With r2SCAN meta-GGA, we obtain for a neutral Cu interstitial in Li2MoOF5 (Cm) (27-atom cell) a net μ_spin per cell of 4 Bohr magnetons and a largest local magnetic moment (spin contribution) of 1.031 Bohr magnetons.

Calculations on monoclinic Ca5MgTe6 (C2/m, monoclinic) with SevenNet-l3i5 (machine-learned potential) yield a bulk elastic modulus of 36 GPa.